Calculated properties

Within PET-OMat-S (machine-learned potential), Sn₃Ge₅ (No. 215) is found to have a lowest optical phonon at the zone centre (negative if imaginary) of 44.82 cm⁻¹.
Al₄P₂BiSb (No. 115) was studied in r2SCAN, where its lowest optical phonon at the zone centre (negative if imaginary) equals 53.60 cm⁻¹.
ZnScAsSe (No. 160) was studied in PBEsol, where its lowest optical phonon at the zone centre (negative if imaginary) equals 35.77 cm⁻¹.
Within r2SCAN, CaB₂TiO₆ (No. 167) is found to have a lowest optical phonon at the zone centre (negative if imaginary) of 68.18 cm⁻¹.
LiRhF4 (Cmmm) (+2.4% uniaxial strain along [010]) was studied in r2SCAN, where its lowest optical phonon at the zone centre (negative if imaginary) equals 59.34 cm⁻¹.
Within MACE-MPA-0 (machine-learned potential), delafossite LaCuO₂ (No. 166) (+3% uniaxial deformation along [112̄0], cell otherwise fixed) is found to have a lowest optical phonon at the zone centre (negative if imaginary) of 102.6 cm⁻¹.
Within HSE06+D3(BJ), 1T-hafnium disulphide (under 1 GPa) is found to have a lowest optical phonon at the zone centre (negative if imaginary) of 170.1 cm⁻¹.
Within r2SCAN, Co₅Al₃ (No. 229) is found to have a lowest optical phonon at the zone centre (negative if imaginary) of 156.3 cm⁻¹.
AgSbF₆ (silver hexafluoroantimonate(V)) (No. 148) (under 3 GPa) was studied in r2SCAN, where its lowest optical phonon at the zone centre (negative if imaginary) equals 84.77 cm⁻¹, its mean electronic relative permittivity equals 2.406 and its long-wavelength refractive index (mean over directions) equals 1.551.
Mg₂SiO₄ (dimagnesium silicate) (No. 227) (under biaxial strain of +1% in the (110) plane) was studied in r²SCAN+D4, where its lowest optical phonon at the zone centre (negative if imaginary) equals 203.6 cm⁻¹, its mean electronic relative permittivity equals 2.905 and its long-wavelength refractive index (mean over directions) equals 1.704. Experiment gives unstrained Mg2SiO4 (forsterite) a refractive index of 1.67 (at 589 nm, single value for birefringent crystal).
Within r2SCAN, SrCaO₂ (No. 141) (uniaxially strained by -3% along [110]) is found to have a lowest optical phonon at the zone centre (negative if imaginary) of 135.3 cm⁻¹, a mean electronic relative permittivity of 3.537 and a long-wavelength refractive index (mean over directions) of 1.881.
BeAg₂HfTe₃Se (No. 1) was studied in r2SCAN, where its lowest optical phonon at the zone centre (negative if imaginary) equals 29.11 cm⁻¹.
Within HSE06, La₂MnSn (No. 160) (remark: not the ground state) is found to have a lowest optical phonon at the zone centre (negative if imaginary) of 81.12 cm⁻¹.
W3Si4 (I4/mmm) (+3.38% shear strain between [110] and [001]) was studied in PET-OMat-S (machine-learned potential), where its lowest optical phonon at the zone centre (negative if imaginary) equals 116.1 cm⁻¹.
CsBiIn₂Br₆ (No. 146) was studied in HSE06, where its lowest optical phonon at the zone centre (negative if imaginary) equals 25.17 cm⁻¹.
Within PET-OMAD-S+D3(BJ) (machine-learned potential), InGaAlP₃ (No. 20) is found to have a lowest optical phonon at the zone centre (negative if imaginary) of 63.09 cm⁻¹, a mean lattice thermal conductivity at 300 K of 23.19 W/(m K) and a mean lattice thermal conductivity at 300 K with a single isotope of each element of 23.36 W/(m K).